| compound | case | method | remark | q<sub>Bader</sub> of the reacting Ti atom at the transition state [e] | q<sub>Bader</sub> of the reacting C atom at the transition state [e] | q<sub>Bader</sub> of the reacting H atom at the transition state [e] |
|---|---|---|---|---|---|---|
| TiN(100) (clean surface) | reaction Ru(EtCp)(dmpd) → C14H19Ru* + H* (by C-H scission, on the surface's metal atoms; Ru(EtCp)(dmpd) = (2,4-dimethylpentadienyl)(ethylcyclopentadienyl)ruthenium), 1.16 nm² cell | r²SCAN+rVV10 | its electronic state is in doubt | 1.86 | -0.36 | -0.18 |